{"compound": "pyrite-type silica", "space_group": "Pa-3", "method": "DFT-PBEsol", "ε(0)": 15.0, "experiment": "SiO2 (amorphous, fused quartz): static permittivity = 3.9 (at 1 MHz)"}